At the PBEsol on r2SCAN geometries level, dissolved Ge in ScAl [Pm-3m] (rich limits set by the pure elements or spontaneous vacancies, ignoring other compounds) (remark: the same calculation in r2SCAN missed its lab check; this route is in doubt) shows an equilibrium activation energy for diffusion by the Sc vacancy mechanism, relative to its most stable site (Sc-rich limit) of 4.49 eV, a Sc-rich equilibrium activation enthalpy of diffusion via V_Al, with its most stable site as the zero of energy of 2.93 eV, an Al-rich equilibrium activation enthalpy of diffusion via V_Sc, with its most stable site as the zero of energy of 1.69 eV and an equilibrium activation energy for diffusion by the Al vacancy mechanism, relative to its most stable site (Al-rich limit) of 3.87 eV.